Compound  Method  Remark  Energy change on dissociation at 0 K [eV]
the gas-phase dissociation TiCpH2⁺ (rearranged) → TiH2 + Cp⁺  ωB97M-V//ωB97X-D3(BJ)  not checked against measurements; unsure, as CCSD(T) disagrees  6.00